Y6Sb2AsTe3 (C2/m) was studied in r2SCAN+rVV10, where its volume equals 28 Å³ per atom.
Within r2SCAN+U, V4O5F7 (P1) is found to have a pressure derivative of the band gap of -9.9 meV/GPa, a calculated bandgap volume deformation potential αV of 0.26 eV, a calculated logarithmic volume derivative of the minimum direct bandgap of 0.04 eV, a d(log moment)/d(log volume) of 0.11 and an inverse volume compressibility of 26.3 GPa.